Relaxed structures from a DFT study of a Si vacancy near the interface of HfSiO4 on Si(001)

They can include metastable forms and reference structures, such as a clean host or a free molecule. Learned potentials proposed many of the starting structures, and made any amorphous part.

A periodic cell (H4Hf19O88Si122, charge -1, net moment 1 μB), relaxed in r2SCAN:
233
Lattice="10.8885 0 0 0 10.8885 0 -1.2979 0.0441 32.6726" pbc="T T T"
O 9.273 1.45 0.136
O 1.237 3.952 0.059
O 3.616 6.833 0.061
Si 4.847 5.786 0.425
Si 5.647 10.257 0.432
Si 0.274 5.231 0.457
Si 8.128 2.516 0.633
Si 7.46 8.669 0.616
Si 10.372 0.365 0.694
Si 2.312 2.899 0.744
Si 2.569 7.936 0.716
Si 9.355 4.194 1.736
Si 6.507 1.25 1.761
Si 6.48 6.888 1.782
Si 3.866 9.543 1.844
Si 3.875 4.167 1.901
Si 9.214 9.586 1.884
Si 1.073 1.429 2.041
Si 1.13 6.738 2.058
Si 5.225 2.704 3.148
Si 7.92 5.51 3.088
Si 2.502 0.016 3.227
Si 10.591 8.192 3.222
Si 7.883 0.044 3.282
Si 10.615 2.862 3.293
Si 5.155 8.169 3.275
Si 2.538 5.447 3.386
Si 6.598 4.104 4.497
Si 3.845 1.404 4.577
Si 9.259 1.442 4.606
Si 9.226 6.837 4.568
Si 1.119 9.544 4.568
Si 6.53 9.551 4.625
Si 1.117 4.118 4.691
Si 3.857 6.846 4.698
Si -0.233 0.052 5.921
Si 5.256 5.448 5.944
Si 5.182 0.048 5.97
Si 2.487 2.728 5.988
Si 7.915 2.792 5.958
Si 10.614 5.51 5.967
Si 2.462 8.221 5.991
Si 7.901 8.19 5.969
Si 1.121 1.373 7.343
Si 6.56 1.418 7.313
Si 3.867 4.114 7.308
Si 9.277 4.135 7.341
Si 6.571 6.818 7.35
Si 1.094 6.861 7.328
Si 9.295 9.572 7.285
Si 3.826 9.583 7.354
Si 7.94 0.043 8.646
Si 2.49 5.494 8.643
Si 2.47 0.036 8.738
Si -0.239 2.762 8.685
Si 5.22 2.777 8.688
Si 7.934 5.483 8.732
Si -0.253 8.224 8.683
Si 5.198 8.197 8.693
Si 3.871 1.425 10.045
Si 9.279 1.391 10.039
Si 1.144 4.144 10.017
Si 6.6 9.565 10.025
Si 6.563 4.126 10.094
Si 3.821 6.839 10.052
Si 9.294 6.871 10.072
Si 1.097 9.54 10.085
Si -0.269 0.029 11.417
Si 5.252 0.047 11.368
Si 7.923 2.729 11.428
Si 2.524 2.819 11.377
Si -0.203 5.51 11.394
Si 5.186 5.508 11.435
Si 2.47 8.182 11.446
Si 7.932 8.219 11.447
Si 1.2 1.377 12.647
Si 9.317 4.134 12.707
Si 3.855 9.614 12.7
Si 6.541 1.392 12.819
Si 3.884 4.124 12.827
Si 6.534 6.884 12.811
Si 1.12 6.819 12.857
Si 9.264 9.578 12.851
Si 2.738 0.274 14.019
Si -0.143 2.741 13.953
Si 7.898 5.429 14.07
Si 7.852 0.022 14.245
Si 5.086 2.624 14.189
Si 2.523 5.464 14.233
Si -0.223 8.237 14.205
Si 5.166 8.333 14.165
Si 9.376 1.45 15.322
Si 1.329 9.717 15.296
Si 1.234 3.901 15.474
Si 6.574 4.041 15.5
Si 9.175 6.844 15.455
Si 3.88 6.92 15.568
Si 6.37 9.711 15.757
Si -0.026 0.187 16.6
Si -0.418 5.214 16.585
Si 5.667 5.888 16.667
O 3.54 1.372 16.779
Si 8.334 2.968 16.759
Si 2.73 8.589 16.823
Si 7.305 7.632 16.867
Si 2.192 2.299 17.054
Si 4.664 0.233 17.218
O 9.372 4.172 17.233
O 0.964 1.235 17.474
H 10.115 10.235 17.573
O 0.357 6.077 17.721
O 3.768 9.717 17.662
O 8.106 2.061 18.082
H 5.319 5.553 18.073
O 2.013 8.2 18.26
O 2.345 3.023 18.489
O 7.567 7.575 18.496
Hf 0.537 7.154 19.297
Si 4.702 0.956 19.516
O 3.048 0.626 19.701
O -0.404 0.446 19.843
O 9.851 8.55 19.76
Hf 8.76 1.733 19.929
Hf 3.121 9.393 19.865
Hf 1.443 2.087 20.02
O 9.734 5.882 19.996
O -0.204 3.249 20.148
O 4.083 7.711 20.119
O 5.006 2.417 20.155
O 4.245 5.021 20.233
O 7.425 0.394 20.263
Hf 8.184 7.297 20.339
O 1.2 9.217 20.335
O 1.866 6.257 20.365
O 5.138 10.504 20.428
O 8.24 3.639 20.455
Si -0.302 9.834 20.496
Si 9.637 4.388 20.712
Si 3.446 6.344 20.749
Si 4.174 3.583 20.974
O 2.639 3.144 21.154
O 7.547 8.996 21.259
Si 6.551 10.358 21.406
O 6.985 6.231 21.647
O 1.315 0.935 21.919
O 9.265 1.643 22.099
O 3.106 9.736 22.064
O -0.69 9.886 22.064
O 9.897 4.729 22.286
O 3.577 6.522 22.334
O 9.234 7.36 22.351
O 4.879 3.841 22.455
O 6.844 0.56 22.626
O 5.675 9.233 22.586
Si 2.607 0.268 22.722
O 3.785 1.314 22.938
Si 7.953 1.652 23.111
Si 9.601 6.029 23.216
Hf 7.286 8.004 23.178
Hf -0.248 0.374 23.308
Hf 6.495 5.041 23.295
Hf 4.068 8.176 23.301
O 7.269 3.091 23.371
O 5.688 6.958 23.89
O 8.191 5.879 24.046
O 2.02 7.976 24.012
O 1.795 10.874 24.114
Hf 4.56 2.659 24.162
O -0.015 6.168 24.184
O 8.833 0.97 24.345
O 7.778 9.122 24.668
Si 1.292 6.797 24.873
O 5.669 1.299 25.008
O -0.29 9.996 24.955
O 5.584 4.382 25.154
O 2.399 5.647 25.195
O 3.926 9.178 25.157
O 3.004 3.102 25.309
Hf 1.699 9.411 25.717
Hf 8.81 10.301 25.791
Si 2.511 4.372 26.187
O 0.925 7.653 26.201
Si 5.88 1.089 26.572
Si 4.494 9.253 26.678
O 7.409 0.66 26.931
O 9.801 1.165 26.946
O 1.054 4.252 26.922
O 5.633 8.163 27.059
O 5.017 10.723 27.055
Hf 5.69 4.414 27.183
O 1.172 10.611 27.213
O 5.601 2.486 27.3
O 3.57 4.602 27.428
O 8.956 9.162 27.407
O 3.135 9.084 27.526
O 7.611 4.708 27.714
Si 0.18 0.764 27.811
O 1.11 2 28.386
O 5.174 6.132 28.628
Si 5.782 7.641 28.613
Hf 8.384 1.085 28.677
Hf 0.585 4.086 28.768
O 9.553 3.203 28.872
Si 8.455 8.88 28.907
O 3.524 0.836 29.044
Si 8.632 4.597 28.964
O -0.935 5.607 29.042
O 7.366 7.667 28.995
O -0.611 0.294 29.182
O 7.822 10.255 29.474
Si 2.296 1.685 29.562
O 5.235 3.796 29.551
O 1.608 5.707 29.629
O 4.89 8.551 29.585
Hf 3.671 5.035 29.688
Hf 3.338 9.77 29.661
O 7.163 2.071 29.788
O -1.101 8.5 29.822
O 2.394 3.298 29.875
O 1.606 8.765 29.919
O 7.711 4.557 30.309
Si 6.542 3.402 30.428
Hf 0.173 7.011 30.39
O 1.568 0.658 30.597
Hf 0.184 10.093 30.736
O 3.978 5.391 31.573
O 3.858 10.267 31.553
O -0.946 6.096 31.716
H 6.594 8.312 31.92
O 6.128 3.206 31.969
O -1.034 10.796 32.047
O 0.407 8.422 32.054
H 1.72 2.241 32.324

A periodic cell (H4Hf19O88Si122, charge -1, net moment 1 μB), relaxed in r2SCAN:
233
Lattice="10.8885 0 0 0 10.8885 0 -1.2979 0.0441 32.6726" pbc="T T T"
O 9.318 1.417 0.15
O 1.275 3.92 0.085
O 3.656 6.808 0.096
Si 4.883 5.752 0.42
Si 5.665 10.218 0.397
Si 0.309 5.201 0.462
Si 8.167 2.485 0.635
Si 7.491 8.634 0.615
Si 10.416 0.329 0.703
Si 2.591 7.914 0.703
Si 2.351 2.861 0.758
Si 6.542 1.209 1.756
Si 9.395 4.157 1.751
Si 6.521 6.848 1.789
Si 3.899 9.51 1.843
Si 3.92 4.128 1.911
Si 9.249 9.549 1.892
Si 1.115 1.39 2.063
Si 1.165 6.712 2.061
Si 7.962 5.474 3.109
Si 5.271 2.662 3.166
Si 10.628 8.155 3.242
Si 7.919 0.008 3.289
Si 10.655 2.825 3.311
Si 5.193 8.132 3.278
Si 2.549 10.865 3.254
Si 2.577 5.414 3.389
Si 6.646 4.061 4.525
Si 3.899 1.358 4.611
Si 9.302 1.397 4.622
Si 9.273 6.795 4.599
Si 1.163 9.498 4.599
Si 6.575 9.507 4.636
Si 1.163 4.082 4.707
Si 3.903 6.804 4.71
Si -0.191 0.011 5.95
Si 2.534 2.692 6.011
Si 7.968 2.744 5.99
Si 5.299 5.408 5.97
Si -0.222 5.466 6.002
Si 2.514 8.167 6.023
Si 7.944 8.152 5.995
Si 5.243 10.881 6.008
Si 3.915 4.069 7.342
Si 9.339 9.529 7.323
Si 1.172 1.331 7.372
Si 6.629 1.362 7.357
Si 9.339 4.08 7.381
Si 1.153 6.803 7.376
Si 6.618 6.776 7.381
Si 3.886 9.519 7.395
Si -0.171 2.711 8.744
Si 5.266 2.716 8.712
Si 2.546 5.43 8.713
Si -0.195 8.186 8.711
Si 8.007 10.885 8.722
Si 7.983 5.433 8.753
Si 5.25 8.134 8.762
Si 2.53 10.879 8.761
Si 9.377 1.337 10.127
Si 3.924 1.368 10.089
Si 1.225 4.061 10.111
Si 6.608 4.064 10.104
Si 3.875 6.763 10.141
Si 9.355 6.821 10.079
Si 1.164 9.505 10.113
Si 6.638 9.528 10.095
Si 7.968 2.692 11.448
Si -0.142 5.471 11.417
Si 2.614 2.712 11.502
Si 5.238 5.377 11.513
Si 2.513 8.155 11.494
Si 8.004 8.165 11.46
Si -0.124 10.875 11.524
Si 5.273 10.902 11.457
Si 9.368 4.092 12.705
Si 6.605 6.801 12.786
Si 3.9 9.549 12.811
Si 1.358 1.295 12.884
Si 6.624 1.347 12.871
Si 1.176 6.78 12.884
Si 9.367 9.509 12.858
Si 3.96 3.979 12.995
Si -0.122 2.712 13.974
Si 7.981 5.418 14.071
Si 5.257 8.208 14.136
Si 2.58 5.438 14.249
Si 7.939 10.82 14.204
Si -0.189 8.161 14.26
Si 2.758 10.882 14.42
Si 5.326 2.57 14.459
Si 9.374 1.422 15.305
Si 1.081 4.084 15.427
Si 9.101 6.908 15.49
Si 6.712 4.119 15.581
Si 3.927 6.878 15.572
Si 1.258 9.499 15.608
Si 6.354 9.715 15.622
Si 4.653 0.748 16.033
Si -0.498 5.332 16.635
Si -0.103 0.186 16.667
Si 5.696 5.906 16.718
Si 8.4 2.975 16.771
Si 7.235 7.733 16.862
Si 1.966 2.499 16.985
Si 2.836 8.411 17.031
O 9.439 4.159 17.275
O 0.845 1.331 17.454
O 4.816 1.152 17.672
H 9.95 10.351 17.656
O 0.301 6.169 17.75
O 3.799 9.496 17.808
O 8.139 2.054 18.056
H 5.352 5.559 18.123
O 2.249 3.118 18.443
O 2.253 7.784 18.444
O 7.528 7.697 18.473
Si 4.529 1.084 19.281
Hf 0.536 7.184 19.381
O 2.941 0.678 19.557
O 9.848 8.596 19.747
O -0.41 0.528 19.823
Hf 3.199 9.411 19.796
Hf 8.741 1.792 19.927
Hf 1.378 2.119 19.995
O 4.905 2.493 19.996
O 9.674 5.933 19.971
O -0.254 3.308 20.144
O 1.206 9.309 20.097
O 7.42 0.447 20.195
O 5.104 10.636 20.168
O 4.091 5.112 20.259
Hf 8.162 7.38 20.312
O 8.184 3.692 20.424
Si -0.282 9.899 20.428
O 1.666 6.248 20.644
Si 9.576 4.447 20.695
O 3.893 7.775 20.722
Si 4.126 3.617 20.908
Si 3.244 6.279 21.019
O 2.6 3.161 21.113
O 7.511 9.089 21.185
Si 6.479 10.453 21.29
O 6.945 6.308 21.579
O 1.258 1.047 21.911
O -0.62 9.922 22.006
O 3.033 9.879 22.023
O 9.212 1.691 22.085
O 9.814 4.796 22.267
O 9.173 7.442 22.324
O 4.901 3.844 22.354
O 5.604 9.342 22.442
O 6.759 0.662 22.521
O 3.449 6.277 22.606
Si 2.555 0.38 22.709
O 3.744 1.407 22.927
Si 7.878 1.708 23.08
Hf 7.204 8.132 23.102
Hf 3.953 8.187 23.098
Hf 6.437 5.141 23.225
Si 9.531 6.105 23.189
Hf -0.297 0.429 23.273
O 7.208 3.152 23.361
O 5.63 7.067 23.764
O 1.945 8.028 23.916
O 8.119 5.949 24.008
O 1.739 0.087 24.098
Hf 4.603 2.72 24.105
O -0.079 6.223 24.151
O 8.752 0.996 24.307
O 7.693 9.193 24.635
Si 1.246 6.847 24.813
O -0.339 10.038 24.903
O 5.702 1.349 24.953
O 3.891 9.163 25.044
O 5.569 4.481 25.113
O 2.333 5.702 25.2
O 3.04 3.173 25.259
Hf 1.686 9.457 25.645
Hf 8.772 10.337 25.752
O 0.891 7.72 26.134
Si 2.503 4.411 26.152
Si 5.861 1.115 26.52
Si 4.477 9.246 26.561
O 7.382 0.691 26.925
O 9.782 1.174 26.929
O 1.054 4.236 26.901
O 5.003 10.721 26.936
O 5.604 8.152 26.985
Hf 5.678 4.441 27.125
O 5.553 2.51 27.249
O 1.151 10.611 27.177
O 3.558 4.634 27.407
O 3.133 9.105 27.446
O 8.943 9.2 27.378
O 7.6 4.697 27.689
Si 0.163 0.759 27.784
O 1.101 1.99 28.364
Si 5.771 7.644 28.541
O 5.182 6.127 28.595
Hf 8.372 1.081 28.659
Hf 0.581 4.074 28.74
O 9.546 3.197 28.854
Si 8.621 4.589 28.938
O 7.354 7.677 28.928
Si 8.447 8.888 28.873
O 3.529 0.829 29.001
O -0.946 5.601 29.021
O -0.616 0.288 29.165
Si 2.298 1.675 29.523
O 4.882 8.551 29.521
O 7.817 10.252 29.468
O 5.223 3.784 29.569
O 1.599 5.695 29.618
Hf 3.332 9.761 29.596
Hf 3.676 5.027 29.661
O 7.156 2.067 29.776
O 2.395 3.287 29.845
O -1.114 8.488 29.796
O 1.601 8.754 29.869
O 7.706 4.555 30.289
Si 6.542 3.397 30.423
Hf 0.157 6.988 30.358
O 1.582 0.636 30.558
Hf 0.193 10.074 30.698
O 3.867 10.228 31.522
O 3.984 5.376 31.559
O -0.92 6.056 31.716
H 6.638 8.265 31.926
O 6.17 3.189 31.977
O 0.446 8.387 32.026
O -0.984 10.761 32.062
H 1.746 2.198 32.332

A periodic cell (H4Hf19O88Si122, charge -2), relaxed in r2SCAN:
233
Lattice="10.8885 0 0 0 10.8885 0 -1.2979 0.0441 32.6726" pbc="T T T"
O 9.319 1.402 0.128
O 1.285 3.901 0.059
O 3.659 6.786 0.074
Si 0.317 5.179 0.448
Si 4.888 5.735 0.412
Si 5.677 10.204 0.388
Si 8.172 2.469 0.627
Si 7.498 8.617 0.596
Si 10.414 0.315 0.696
Si 2.357 2.844 0.74
Si 2.601 7.891 0.698
Si 6.55 1.191 1.743
Si 9.404 4.14 1.734
Si 6.528 6.831 1.769
Si 3.909 9.491 1.824
Si 3.925 4.109 1.894
Si 9.254 9.53 1.875
Si 1.12 1.375 2.044
Si 1.172 6.688 2.047
Si 5.277 2.643 3.145
Si 7.97 5.455 3.086
Si 10.635 8.135 3.22
Si 2.554 10.846 3.226
Si 10.662 2.809 3.292
Si 5.201 8.114 3.258
Si 7.925 10.876 3.272
Si 2.584 5.392 3.374
Si 6.655 4.042 4.499
Si 3.903 1.336 4.582
Si 9.31 1.38 4.599
Si 9.279 6.775 4.573
Si 1.173 9.479 4.57
Si 6.58 9.487 4.615
Si 1.169 4.062 4.686
Si 3.911 6.786 4.688
Si 5.309 5.387 5.941
Si -0.179 10.881 5.917
Si 2.538 2.666 5.98
Si 7.975 2.726 5.964
Si -0.217 5.447 5.976
Si 2.521 8.15 5.996
Si 7.951 8.13 5.967
Si 5.245 10.862 5.979
Si 1.181 1.309 7.344
Si 6.63 1.343 7.323
Si 3.921 4.043 7.3
Si 1.16 6.785 7.344
Si 9.351 9.511 7.281
Si 9.345 4.062 7.355
Si 6.627 6.753 7.352
Si 3.892 9.501 7.368
Si -0.163 2.69 8.711
Si 5.265 2.697 8.676
Si 2.555 5.403 8.665
Si 7.989 5.413 8.728
Si 5.26 8.112 8.726
Si -0.19 8.171 8.673
Si 2.538 10.859 8.735
Si 8.017 10.865 8.67
Si 9.362 6.81 10.046
Si 6.662 9.506 10.044
Si 9.373 1.316 10.079
Si 3.932 1.351 10.062
Si 1.238 4.043 10.068
Si 6.601 4.043 10.069
Si 3.884 6.728 10.091
Si 1.166 9.485 10.079
Si 7.958 2.664 11.4
Si -0.128 5.457 11.366
Si 2.524 8.114 11.431
Si 8.009 8.148 11.433
Si 5.307 10.876 11.399
Si 2.615 2.699 11.469
Si 5.242 5.359 11.486
Si -0.135 10.86 11.475
Si 9.356 4.086 12.624
Si 3.935 9.494 12.703
Si 1.346 1.267 12.82
Si 6.646 1.31 12.842
Si 1.192 6.754 12.842
Si 6.61 6.784 12.768
Si 9.369 9.495 12.829
Si 3.976 3.958 12.97
Si -0.155 2.715 13.886
Si 8.01 5.411 14.037
Si 5.269 8.206 14.117
Si 2.586 5.415 14.223
Si -0.17 8.145 14.212
Si 7.937 10.783 14.208
Si 2.851 10.867 14.237
Si 5.362 2.544 14.408
Si 9.388 1.409 15.267
Si 1.054 4.056 15.363
Si 1.331 9.53 15.433
Si 6.738 4.099 15.53
Si 9.125 6.904 15.466
Si 3.93 6.871 15.554
Si 6.31 9.73 15.637
Si 4.543 0.96 16.142
Si 0.218 0.403 16.453
O 3.215 1.881 16.573
Si -0.491 5.309 16.59
Si 5.727 5.897 16.668
Si 1.667 2.268 16.776
Si 8.416 2.952 16.75
Si 7.252 7.741 16.822
Si 2.813 8.467 16.954
O 9.432 4.155 17.24
H -0.319 10.813 17.748
O 5.135 1.045 17.781
O 0.278 6.105 17.768
O 3.762 9.537 17.783
O 8.191 2.08 18.084
H 5.402 5.537 18.075
O 1.441 2.73 18.309
O 2.132 7.9 18.359
O 7.549 7.685 18.455
Si 4.608 1.109 19.304
Hf 0.515 7.187 19.336
O 2.986 0.758 19.554
Hf 3.173 9.486 19.742
O 9.847 8.626 19.763
O -0.422 0.563 19.899
Hf 8.718 1.839 19.961
O 4.944 2.54 20.018
O 9.649 5.951 20.032
Hf 1.306 2.124 20.143
O 7.398 0.495 20.246
O 4.144 5.165 20.241
O 1.21 9.364 20.161
O 5.09 10.652 20.245
O -0.312 3.319 20.329
Hf 8.151 7.415 20.299
O 8.127 3.725 20.492
Si -0.285 9.918 20.469
O 1.694 6.263 20.56
O 3.884 7.837 20.639
Si 9.519 4.48 20.781
Si 4.163 3.674 20.901
O 2.624 3.244 21.039
Si 3.263 6.342 20.954
O 7.495 9.111 21.198
Si 6.462 10.466 21.315
O 6.94 6.343 21.604
O 1.249 1.064 22.026
O -0.633 9.939 22.049
O 3.019 9.898 22.096
O 9.183 1.702 22.16
O 4.897 3.897 22.366
O 9.742 4.83 22.351
O 9.152 7.484 22.373
O 3.428 6.346 22.548
O 5.59 9.335 22.469
O 6.741 0.637 22.579
Si 2.56 0.392 22.797
O 3.739 1.444 22.951
Si 7.847 1.692 23.139
Hf 7.184 8.144 23.114
Hf 3.927 8.223 23.103
Hf 6.407 5.193 23.24
Si 9.494 6.155 23.249
Hf -0.316 0.429 23.331
O 7.103 3.103 23.445
O 5.602 7.064 23.778
O 1.93 8.033 23.967
Hf 4.696 2.708 24.106
O 8.079 5.994 24.06
O 1.75 0.1 24.193
O -0.112 6.253 24.21
O 8.726 0.983 24.368
O 7.667 9.18 24.674
Si 1.236 6.843 24.854
O -0.346 10.019 24.944
O 5.68 1.268 24.989
O 5.577 4.504 25.145
O 3.9 9.164 25.067
O 2.325 5.684 25.191
O 3.109 3.175 25.253
Hf 1.694 9.44 25.692
Hf 8.759 10.31 25.782
Si 2.53 4.393 26.14
O 0.906 7.696 26.193
Si 5.855 1.083 26.556
Si 4.488 9.226 26.581
O 1.079 4.197 26.889
O 7.38 0.67 26.96
O 9.783 1.153 26.954
O 5.612 8.126 27
O 5.015 10.688 27.006
Hf 5.684 4.43 27.139
O 1.146 10.569 27.242
O 5.558 2.497 27.254
O 3.564 4.636 27.412
O 8.94 9.179 27.409
O 3.139 9.078 27.459
O 7.611 4.686 27.693
Si 0.159 0.737 27.814
O 1.1 1.973 28.375
O 5.191 6.111 28.613
Si 5.777 7.628 28.559
Hf 8.373 1.063 28.685
Hf 0.591 4.06 28.728
O 9.554 3.186 28.862
Si 8.63 4.578 28.941
Si 8.447 8.872 28.903
O 3.534 0.824 29.004
O -0.936 5.59 29.012
O 7.356 7.66 28.957
O -0.621 0.281 29.197
Si 2.301 1.663 29.53
O 4.885 8.537 29.532
O 7.816 10.235 29.5
O 5.227 3.769 29.566
O 1.606 5.679 29.607
Hf 3.337 9.752 29.597
Hf 3.678 5.014 29.657
O 7.157 2.058 29.789
O 2.396 3.275 29.846
O -1.107 8.473 29.813
O 1.613 8.733 29.876
O 7.712 4.546 30.29
Si 6.544 3.392 30.426
Hf 0.17 6.972 30.357
O 1.593 0.617 30.563
Hf 0.205 10.053 30.71
O 3.879 10.223 31.512
O 3.994 5.359 31.552
O -0.915 6.038 31.702
H 6.643 8.251 31.906
O 6.168 3.185 31.978
O 0.447 8.367 32.026
O -0.98 10.741 32.059
H 1.758 2.183 32.317

A periodic cell (H4Hf19O88Si122, charge +2), relaxed in r2SCAN:
233
Lattice="10.8885 0 0 0 10.8885 0 -1.2979 0.0441 32.6726" pbc="T T T"
O 9.28 1.442 0.139
O 1.252 3.935 0.059
O 3.638 6.827 0.078
Si 0.289 5.216 0.444
Si 4.864 5.774 0.42
Si 5.66 10.249 0.431
Si 8.133 2.512 0.621
Si 7.474 8.658 0.599
Si 10.381 0.359 0.692
Si 2.329 2.879 0.73
Si 2.581 7.928 0.709
Si 9.371 4.183 1.722
Si 6.522 1.238 1.755
Si 6.501 6.875 1.77
Si 3.881 9.53 1.841
Si 3.892 4.148 1.889
Si 9.227 9.57 1.871
Si 1.091 1.416 2.038
Si 1.145 6.722 2.048
Si 5.245 2.691 3.138
Si 7.941 5.498 3.072
Si 10.608 8.176 3.205
Si 2.522 10.89 3.222
Si 7.902 0.03 3.265
Si 10.629 2.852 3.275
Si 5.175 8.153 3.257
Si 2.555 5.429 3.366
Si 6.622 4.088 4.481
Si 3.869 1.387 4.57
Si 9.281 1.423 4.583
Si 9.247 6.82 4.553
Si 1.137 9.523 4.553
Si 6.553 9.531 4.601
Si 1.133 4.105 4.668
Si 3.878 6.826 4.674
Si -0.214 0.034 5.896
Si 7.943 2.771 5.935
Si 5.277 5.431 5.917
Si 10.64 5.496 5.946
Si 7.924 8.177 5.945
Si 5.219 0.026 5.951
Si 2.502 2.717 5.962
Si 2.484 8.194 5.968
Si 1.142 1.353 7.313
Si 6.607 1.388 7.296
Si 3.884 4.098 7.274
Si 9.31 4.11 7.314
Si 1.119 6.837 7.314
Si 6.592 6.801 7.317
Si 3.852 9.56 7.319
Si 9.321 9.553 7.261
Si 7.99 0.019 8.645
Si 5.234 2.744 8.63
Si 2.515 5.464 8.629
Si 2.495 0.013 8.696
Si -0.203 2.742 8.663
Si 7.966 5.467 8.681
Si -0.223 8.215 8.654
Si 5.226 8.185 8.659
Si 3.896 1.397 9.999
Si 9.36 1.353 10.043
Si 1.183 4.1 10.011
Si 6.576 4.092 10.007
Si 3.835 6.837 10.017
Si 9.319 6.855 10.019
Si 6.62 9.547 10
Si 1.134 9.534 10.055
Si 5.252 0.027 11.338
Si 7.945 2.724 11.338
Si -0.178 5.494 11.331
Si 5.246 5.502 11.343
Si 2.573 2.752 11.373
Si 2.487 8.18 11.422
Si 7.958 8.195 11.395
Si -0.159 10.9 11.461
Si 9.314 4.119 12.605
Si 6.576 6.825 12.748
Si 3.939 9.543 12.707
Si 6.615 1.319 12.766
Si 1.325 1.36 12.78
Si 3.899 4.149 12.756
Si 1.132 6.802 12.797
Si 9.295 9.55 12.788
Si -0.19 2.748 13.864
Si 5.529 2.994 13.949
Si 7.94 5.404 14.008
Si -0.293 8.137 14.135
Si 5.233 8.209 14.126
Si 2.568 5.494 14.165
Si 2.708 10.85 14.193
Si 7.902 10.843 14.207
Si 9.353 1.463 15.26
Si 1.073 4.091 15.297
Si 1.188 9.503 15.351
O 3.709 0.567 15.461
Si 9.112 6.837 15.461
Si 6.677 4.105 15.624
Si 3.876 6.879 15.559
Si 6.483 9.554 15.662
Si 0.107 0.337 16.453
Si -0.459 5.306 16.607
Si 4.676 10.782 16.646
Si 5.648 5.907 16.718
Si 1.365 2.301 16.762
Si 8.417 2.94 16.802
Si 7.311 7.61 16.89
Si 2.666 8.474 16.852
O 9.457 4.144 17.246
O 3.766 9.627 17.435
O 0.361 6.149 17.705
H -0.319 10.819 17.806
O 4.973 0.948 17.871
O 8.209 2.022 18.09
H 5.312 5.499 18.104
O 1.683 2.587 18.275
O 2.007 8.213 18.317
O 7.593 7.581 18.492
Hf 0.52 7.168 19.359
Si 4.606 1.025 19.47
O 2.987 0.656 19.623
O 9.846 8.584 19.776
O -0.376 0.466 19.912
Hf 8.746 1.739 20.006
O 9.733 5.895 20.008
Hf 3.122 9.436 19.985
O 4.98 2.456 20.099
O 4.08 7.746 20.099
Hf 1.343 2.049 20.217
O 4.275 5.059 20.211
O 7.403 0.405 20.252
O -0.227 3.271 20.253
O 5.103 10.565 20.324
O 8.208 3.659 20.436
O 1.883 6.254 20.354
Hf 8.164 7.316 20.383
O 1.19 9.203 20.394
Si -0.309 9.835 20.562
Si 3.464 6.371 20.745
Si 9.59 4.416 20.754
O 2.658 3.198 21.039
Si 4.209 3.627 20.968
O 7.522 9.027 21.248
Si 6.512 10.385 21.391
O 6.973 6.251 21.643
O 1.302 0.953 22.005
O 9.232 1.651 22.122
O 3.093 9.788 22.083
O -0.706 9.904 22.117
O 9.816 4.758 22.323
O 3.581 6.548 22.323
O 9.216 7.394 22.343
O 4.88 3.861 22.448
O 5.629 9.263 22.535
O 6.801 0.594 22.605
Si 2.607 0.298 22.812
O 3.768 1.365 22.936
Si 7.918 1.657 23.141
Si 9.575 6.079 23.241
Hf 7.265 8.049 23.191
Hf 6.492 5.06 23.338
Hf 4.065 8.182 23.341
Hf -0.277 0.365 23.407
O 7.256 3.111 23.39
O 5.674 6.997 23.897
O 2.03 7.988 24.028
O 8.162 5.961 24.068
Hf 4.574 2.687 24.198
O -0.023 6.209 24.171
O 1.791 10.887 24.185
O 8.8 0.967 24.366
O 7.731 9.175 24.662
Si 1.294 6.801 24.88
O 5.671 1.301 25.006
O -0.316 9.987 24.994
O 5.573 4.415 25.146
O 2.388 5.635 25.172
O 3.944 9.19 25.166
O 3.005 3.103 25.317
Hf 1.718 9.393 25.789
Hf 8.781 10.297 25.847
Si 2.499 4.376 26.191
O 0.933 7.636 26.22
Si 5.871 1.102 26.58
Si 4.509 9.262 26.691
O 7.396 0.672 26.95
O 1.04 4.256 26.914
O 9.789 1.142 26.951
O 5.647 8.178 27.076
O 5.006 10.739 27.059
Hf 5.681 4.439 27.213
O 5.58 2.51 27.277
O 1.139 10.573 27.268
O 3.557 4.62 27.427
O 8.922 9.132 27.423
O 3.132 9.086 27.514
O 7.599 4.723 27.723
Si 0.162 0.76 27.834
O 1.105 2 28.374
O 5.154 6.145 28.632
Si 5.773 7.649 28.634
Hf 8.368 1.097 28.704
Hf 0.574 4.085 28.763
O 9.54 3.206 28.87
Si 8.435 8.876 28.937
O 3.533 0.843 29.032
Si 8.625 4.605 28.971
O -0.94 5.611 29.042
O 7.349 7.664 29.038
O -0.63 0.317 29.21
Si 2.299 1.687 29.545
O 5.234 3.812 29.534
O 7.809 10.26 29.486
O 1.601 5.705 29.626
O 4.871 8.567 29.589
Hf 3.652 5.041 29.688
Hf 3.325 9.788 29.675
O 7.138 2.077 29.8
O -1.108 8.507 29.833
O 2.387 3.298 29.867
O 1.601 8.756 29.916
O 7.706 4.562 30.317
Si 6.528 3.417 30.43
Hf 0.169 7.01 30.377
O 1.585 0.637 30.572
Hf 0.185 10.085 30.731
O 3.985 5.378 31.573
O 3.857 10.275 31.563
O -0.937 6.087 31.715
H 6.611 8.3 31.906
O 6.119 3.212 31.974
O 0.417 8.413 32.056
O -1.014 10.79 32.059
H 1.733 2.214 32.313
